PdPtBi2 (Cmcm) by r2SCAN → energy of formation -0.2 eV/atom
Sc2Ni2SnTe (I-42d, tetragonal) by r2SCAN+rVV10 → energy of formation -0.9 eV/atom
Li7BiSe2 (Ibam) by r2SCAN → energy of formation -1.1 eV/atom
KBaSrYTi4O12 (P2/c, monoclinic) by HSE06 → energy of formation -3.2 eV/atom
Mg4HgS5 (R3m, rhombohedral) by HSE06 → energy of formation -1.3 eV/atom
cubic gallium arsenide by HSE06 → energy of formation -0.5 eV/atom; vs measured: formation enthalpy = -17 kcal/mol (298 K)
Sn3WSe5 (Pc, monoclinic) by HSE06+D3 → energy of formation -0.5 eV/atom
LuAgSe2 (Pnma, orthorhombic) by HSE06 → energy of formation -1.4 eV/atom